TASK on r2SCAN geometries run on anatase TiO2 (I41/amd) with Si on 1.56% of the Ti sites (4.6×10²⁰ cm⁻³), periodic array of neutral dopants, at the undoped r2SCAN lattice, no spin-orbit coupling (remark: not checked against measurements) finished: energy shift of the top of the valence band on doping, with the cores of the host atoms lined up = 0.014 eV, retained spectral weight at the valence band maximum (VBM) = 98 %, projection of the VBM state onto Si = 0.0 %, conduction-band shift ΔEc relative to the undoped crystal, aligned at the host cores = 0.023 eV, fraction of spectral weight preserved at the conduction band edge = 98 %, percentage contribution of silicon to the conduction band minimum (CBM) = 0.0 %
r2SCAN run on heavily doped GaSb (F-43m) with 3.12% substitution of Sb by O ([O] = 5.5×10²⁰ cm⁻³), periodic neutral dopants, r2SCAN+rVV10 lattice of the undoped material, dopant site symmetry 3m, SOC not included (remark: not checked against measurements; another form is close in energy, and other methods may prefer it; its carriers are neither clearly free nor bound) finished: energy shift of the top of the valence band on doping, with the cores of the host atoms lined up = -0.112 eV, retained spectral weight at the valence band maximum (VBM) = 85 %, projection of the VBM state onto O = 1.0 %
TASK on r2SCAN geometries run on P63mc AlN containing 1.3×10²¹ cm⁻³ of Sb_N substitutional defects (2.78% of N sites), periodic dopants in charge state q = 0, undoped lattice parameters from r2SCAN, w/o SOC (remark: not checked against measurements) finished: energy shift of the top of the valence band on doping, with the cores of the host atoms lined up = -0.172 eV, retained spectral weight at the valence band maximum (VBM) = 84 %, projection of the VBM state onto Sb = 1.8 %, conduction-band shift ΔEc relative to the undoped crystal, aligned at the host cores = -0.121 eV, fraction of spectral weight preserved at the conduction band edge = 82 %, percentage contribution of antimony to the conduction band minimum (CBM) = 0.8 %
r2SCAN run on BAs:Mg (F-43m, [Mg] = 2.3×10²¹ cm⁻³, 6.25% of the B sublattice), periodic dopants in charge state q = 0, undoped lattice parameters from r2SCAN, w/o SOC (remark: not checked against measurements) finished: energy shift of the top of the valence band on doping, with the cores of the host atoms lined up = 0.398 eV, retained spectral weight at the valence band maximum (VBM) = 77 %, projection of the VBM state onto Mg = 2.6 %, conduction-band shift ΔEc relative to the undoped crystal, aligned at the host cores = 0.147 eV, fraction of spectral weight preserved at the conduction band edge = 90 %, percentage contribution of magnesium to the conduction band minimum (CBM) = 1.5 %